Simulation summary

transition-state theory on rev-vdW-DF2//r²SCAN+rVV10 (no better than guessing on published processes) run on clean (0001) surface of ruthenium versus AlN(0001) with 3/4 ML of NH₂ and 1/4 ML of NH₃ bound atop the surface Al atoms, initial uptake of bis(ethylcyclopentadienyl)ruthenium after the inhibitor aniline (100 Pa; a layer with a one-molecule gap in each cell wherever it stays), at 10 Pa precursor (remark: this method missed its lab check on sticking probabilities; first steps on ideal surfaces, not a film's selectivity; this approach missed its lab check on selectivity; uptake on AlN may be too low; uptake on Ru(0001) may be too high) finished: log10 of the ratio of the uptake rate on Ru(0001) to that on AlN at 150 °C = 37.0, log10 of the ratio of the uptake rate on Ru(0001) to that on AlN at 250 °C = 30.8, log10 of the ratio of the uptake rate on Ru(0001) to that on AlN at 350 °C = 26.5
r²SCAN+rVV10 on r²SCAN geometries run on Ru interstitial in a-Y₂Si₂O₇, q = +3, midgap Fermi level, mean over the most stable site in each supercell (remark: not checked against measurements; a learned potential made the glass) finished: formation energy in the Ru-rich limit (bulk Ru reference) = 4.06 eV, E_sol (ref. free Ru atom) = -2.62 eV
LAK on r²SCAN geometries run on Ga₂O₃ in the amorphous state, Ga atom (bonded to 4 O; to 5 O without the defect; 2.12 Å from the defect) at an O vacancy (charge 0; the missing O was bonded to 3 Ga; nearest metals Ga at 1.4 Å, Ga at 1.6 Å, Ga at 2.1 Å, Ga at 3.0 Å and Ga at 3.4 Å) (remark: such values missed their lab check; a learned potential made the glass) finished: NQCC C_Q for Ga-71 = 24.3 MHz
rev-vdW-DF2 run on elementary step CH₃CH₂OH* + Cl* → CH₃CH₂O* + HCl* on Ru(0001) finished: transition-state O–H bond length for the bond being broken = 3.83 Å, r(H···Cl) of the newly forming bond in the transition structure = 1.31 Å, magnitude of the TS imaginary frequency with the slab atoms held fixed = 150 1/cm, net charge on the adsorbate at the saddle point (Bader partitioning) = -0.41 e, zero-point energy contribution to the forward activation barrier = -0.19 eV